Simulation summary

TiIr (space group P4/mmm), -0.8% uniaxial strain along [110]
functional: PBEsol+DMFT
largest long-lived d-shell local moment in the paramagnetic state: 0.151 μB
max. d-shell μ$_{inst}$: 1.573 μB
mass enhancement factor: 1.126

Ag$_{2}$NiAu (space group No. 123), at a pressure of 6 GPa
functional: MVS
average electron speed at the Fermi level: 5.196 10⁵ m/s